melt-quenched amorphous SiTe3 was studied in r²SCAN+rVV10 (remark: a learned potential made the glass), where its material density equals 4.727 g/cm^3, its Young modulus equals 17.0 GPa, its mean coordination equals 2.54, its avg. bond length equals 2.595 Å and its energy of formation ΔE_f equals 0.0399 eV/atom.
Within r²SCAN+rVV10, melt-quenched amorphous zinc tungsten oxide (Zn0.8W0.2O1.4) (remark: a learned potential made the glass) is found to have a material density of 5.971 g/cm^3, a Young modulus of 68.7 GPa, an average number of nearest neighbors per cation of 4.44, an avg. bond length of 1.951 Å and an energy of formation ΔE_f of -1.78 eV/atom.
melt-quenched amorphous As-Te-Sb-Sn (30 at.% Te, 12 at.% Sb and 8 at.% Sn, balance As) was studied in r²SCAN+rVV10 (remark: a learned potential made the glass), where its material density equals 5.546 g/cm^3, its Young modulus equals 26.4 GPa, its mean coordination equals 2.82, its avg. bond length equals 2.690 Å and its energy of formation ΔE_f equals 0.0588 eV/atom.
melt-quenched amorphous BSiAlON (25 at.% B, 7.4 at.% Si, 6.7 at.% Al, 57.8 at.% O and 3 at.% N) was studied in r²SCAN+rVV10 (remark: a learned potential made the glass), where its material density equals 2.090 g/cm^3, its Young modulus equals 40.9 GPa, its average number of nearest neighbors per cation equals 3.38, its avg. bond length equals 1.509 Å and its energy of formation ΔE_f equals -2.60 eV/atom.
Within r²SCAN+rVV10, amorphous Ge50Sb20S30 (remark: a learned potential made the glass) is found to have a material density of 4.652 g/cm^3, a Young modulus of 44.9 GPa, a mean coordination of 3.25, an avg. bond length of 2.499 Å and an energy of formation ΔE_f of -0.0211 eV/atom.
Within r²SCAN+rVV10, amorphous Al50Si50 oxynitride with 47% N (remark: a learned potential made the glass) is found to have a material density of 3.008 g/cm^3, a Young modulus of 185 GPa, an average number of nearest neighbors per cation of 4.18, an avg. bond length of 1.779 Å and an energy of formation ΔE_f of -2.13 eV/atom.
Within a learned potential, melt-quenched amorphous silicon lanthanum aluminum tantalum oxide (La/(Si+La+Al+Ta) = 0.36, Al/(Si+La+Al+Ta) = 0.2, Ta/(Si+La+Al+Ta) = 0.07) is found to have a mass density ρ_m of 4.473 g/cm^3, a number of atoms per unit volume of 69.65 atoms/nm³ and a coordination number averaged over all cations of 5.366.
Within r²SCAN+rVV10, melt-quenched amorphous SiAlCaON (24.2 at.% Si, 10.1 at.% Al, 6 at.% Ca, 40 at.% O and 19.7 at.% N) (remark: a learned potential made the glass) is found to have a material density of 2.839 g/cm^3, a Young modulus of 124 GPa, an average number of nearest neighbors per cation of 4.43, an avg. bond length of 1.878 Å and an energy of formation ΔE_f of -2.42 eV/atom.
Within r²SCAN+rVV10, melt-quenched amorphous SiAlON (27.1 at.% Si, 13.4 at.% Al, 29.7 at.% O and 29.7 at.% N) (remark: a learned potential made the glass) is found to have a material density of 2.904 g/cm^3, a Young modulus of 172 GPa, an average number of nearest neighbors per cation of 4.08, an avg. bond length of 1.749 Å and an energy of formation ΔE_f of -2.01 eV/atom.
Within r²SCAN+rVV10, amorphous Si22Ge15Te50Se13 (remark: a learned potential made the glass) is found to have a material density of 4.472 g/cm^3, a Young modulus of 17.9 GPa, a mean coordination of 2.72, an avg. bond length of 2.536 Å and an energy of formation ΔE_f of -0.0449 eV/atom.
Within r²SCAN+rVV10, amorphous Si76B24 oxynitride with 30% N (remark: a learned potential made the glass) is found to have a material density of 2.412 g/cm^3, a Young modulus of 95.1 GPa, an average number of nearest neighbors per cation of 3.73, an avg. bond length of 1.618 Å and an energy of formation ΔE_f of -2.21 eV/atom.
Within r2SCAN, a-Co-B-Fe-Ni (17 at.% B, 14 at.% Fe and 7 at.% Ni, balance Co) (remark: a learned potential made the glass) is found to have a material density of 8.271 g/cm^3, a mean coordination of 12.3, an avg. bond length of 2.436 Å and an energy of formation ΔE_f of 0.0348 eV/atom.
Within r²SCAN+rVV10, amorphous Zn75Sn20Mg5 oxide (remark: a learned potential made the glass) is found to have a material density of 5.815 g/cm^3, a Young modulus of 102 GPa, an average number of nearest neighbors per cation of 4.57, an avg. bond length of 2.009 Å and an energy of formation ΔE_f of -1.67 eV/atom.
melt-quenched amorphous lead bismuth tellurium oxide (Te/(Pb+Bi+Te) = 0.35, Bi/(Pb+Bi+Te) = 0.15) was studied in r²SCAN+rVV10 (remark: a learned potential made the glass), where its material density equals 7.345 g/cm^3, its Young modulus equals 27.6 GPa, its average number of nearest neighbors per cation equals 4.42, its avg. bond length equals 2.265 Å and its energy of formation ΔE_f equals -1.22 eV/atom.
a-Fe-B-C (17 at.% B and 9 at.% C, balance Fe) was studied in r2SCAN (remark: a learned potential made the glass), where its material density equals 7.268 g/cm^3, its mean coordination equals 11.8, its avg. bond length equals 2.428 Å and its energy of formation ΔE_f equals 0.0876 eV/atom.
amorphous Ge21Te29S25Se25 was studied in r²SCAN+rVV10 (remark: a learned potential made the glass), where its material density equals 4.267 g/cm^3, its Young modulus equals 17.0 GPa, its mean coordination equals 2.46, its avg. bond length equals 2.424 Å and its energy of formation ΔE_f equals -0.120 eV/atom.
Within a learned potential, melt-quenched amorphous Se-Ge-As (35 at.% Ge and 24 at.% As, balance Se) is found to have a mass density ρ_m of 4.559 g/cm^3, a number of atoms per unit volume of 36.23 atoms/nm³ and a mean coordination number ⟨r⟩ of 2.961.
Within r²SCAN+rVV10, melt-quenched amorphous SiAlON (20.1 at.% Si, 17.8 at.% Al, 52.8 at.% O and 9.3 at.% N) (remark: a learned potential made the glass) is found to have a material density of 2.802 g/cm^3, a Young modulus of 123 GPa, an average number of nearest neighbors per cation of 4.17, an avg. bond length of 1.730 Å and an energy of formation ΔE_f of -2.72 eV/atom.
melt-quenched amorphous zinc hafnium oxide (Zn0.76Hf0.24O1.24) was studied in r²SCAN+rVV10 (remark: a learned potential made the glass), where its material density equals 6.675 g/cm^3, its Young modulus equals 96.4 GPa, its average number of nearest neighbors per cation equals 4.64, its avg. bond length equals 2.019 Å and its energy of formation ΔE_f equals -2.20 eV/atom.
Within r²SCAN+rVV10, melt-quenched amorphous indium germanium tungsten oxide (Ge/(In+Ge+W) = 0.26, W/(In+Ge+W) = 0.2) (remark: a learned potential made the glass) is found to have a material density of 6.271 g/cm^3, a Young modulus of 84.3 GPa, an average number of nearest neighbors per cation of 5.30, an avg. bond length of 2.012 Å and an energy of formation ΔE_f of -1.90 eV/atom.
Within r²SCAN+rVV10, melt-quenched amorphous S-Sb-Ge-Te (29 at.% Sb, 23 at.% Ge and 9 at.% Te, balance S) (remark: a learned potential made the glass) is found to have a material density of 4.470 g/cm^3, a Young modulus of 25.2 GPa, a mean coordination of 2.79, an avg. bond length of 2.524 Å and an energy of formation ΔE_f of -0.111 eV/atom.
amorphous Ag10Se50Te40 was studied in r²SCAN+rVV10 (remark: a learned potential made the glass), where its material density equals 5.601 g/cm^3, its Young modulus equals 22.3 GPa, its mean coordination equals 2.71, its avg. bond length equals 2.664 Å and its energy of formation ΔE_f equals 0.0777 eV/atom.
Within r²SCAN+rVV10, melt-quenched amorphous hafnium tantalum yttrium oxide (Ta/(Hf+Ta+Y) = 0.32, Y/(Hf+Ta+Y) = 0.19) (remark: a learned potential made the glass) is found to have a material density of 8.318 g/cm^3, a Young modulus of 123 GPa, an average number of nearest neighbors per cation of 6.30, an avg. bond length of 2.114 Å and an energy of formation ΔE_f of -3.53 eV/atom.
melt-quenched amorphous Te-Se-As (46 at.% Se and 5 at.% As, balance Te) was studied in r²SCAN+rVV10 (remark: a learned potential made the glass), where its material density equals 5.131 g/cm^3, its Young modulus equals 17.7 GPa, its mean coordination equals 2.20, its avg. bond length equals 2.609 Å and its energy of formation ΔE_f equals 0.0941 eV/atom.
melt-quenched amorphous SbSe was studied in r²SCAN+rVV10 (remark: a learned potential made the glass), where its material density equals 5.423 g/cm^3, its Young modulus equals 21.6 GPa, its mean coordination equals 2.66 and its energy of formation ΔE_f equals -0.128 eV/atom.
amorphous Zn55Si30Ga15 oxide was studied in r²SCAN+rVV10 (remark: a learned potential made the glass), where its material density equals 4.309 g/cm^3, its Young modulus equals 82.8 GPa, its average number of nearest neighbors per cation equals 4.12, its avg. bond length equals 1.863 Å and its energy of formation ΔE_f equals -2.16 eV/atom.
Within r²SCAN+rVV10, melt-quenched amorphous silicon boron oxide (Si0.81B0.19O1.905) (remark: a learned potential made the glass) is found to have a material density of 2.074 g/cm^3, a Young modulus of 54.6 GPa, an average number of nearest neighbors per cation of 3.81, an avg. bond length of 1.583 Å and an energy of formation ΔE_f of -2.89 eV/atom.
melt-quenched amorphous tantalum bismuth aluminum oxide (Bi/(Ta+Bi+Al) = 0.31, Al/(Ta+Bi+Al) = 0.14) was studied in r²SCAN+rVV10 (remark: a learned potential made the glass), where its material density equals 7.637 g/cm^3, its Young modulus equals 78.1 GPa, its average number of nearest neighbors per cation equals 5.54, its avg. bond length equals 2.059 Å and its energy of formation ΔE_f equals -2.64 eV/atom.
melt-quenched amorphous SiLaAlON (16.1 at.% Si, 11.8 at.% La, 11.4 at.% Al, 48.6 at.% O and 12.2 at.% N) was studied in a learned potential, where its mass density ρ_m equals 4.035 g/cm^3, its number of atoms per unit volume equals 72.73 atoms/nm³ and its coordination number averaged over all cations equals 4.985.
amorphous P11Se89 was studied in r²SCAN+rVV10 (remark: a learned potential made the glass), where its material density equals 4.030 g/cm^3, its Young modulus equals 12.7 GPa, its mean coordination equals 2.12, its avg. bond length equals 2.333 Å and its energy of formation ΔE_f equals 0.0679 eV/atom.
amorphous Zn55Ga25W20 oxide was studied in r²SCAN+rVV10 (remark: a learned potential made the glass), where its material density equals 5.787 g/cm^3, its Young modulus equals 69.0 GPa, its average number of nearest neighbors per cation equals 4.47, its avg. bond length equals 1.926 Å and its energy of formation ΔE_f equals -1.89 eV/atom.
Within r2SCAN, a-Co9P (remark: a learned potential made the glass) is found to have a material density of 8.519 g/cm^3, a mean coordination of 12.4, an avg. bond length of 2.491 Å and an energy of formation ΔE_f of 0.00898 eV/atom.